Compound  System  Functional  Minimum bond distance r_min(Ir–Ir) [angstrom]  Longest Ir–Ir bond [angstrom]  Length of the Ir-Ti bond to the adsorbed species [angstrom]
bare Ir(111)  surface Ir atom (bonded to 9 Ir, and to Ti of the adsorbate; level with the adsorbate-free surface's top heavy atom) beside intact adsorbed Ti(OMe)4, coverage 0.98 per nm²  r2SCAN+rVV10  2.64  2.88  2.43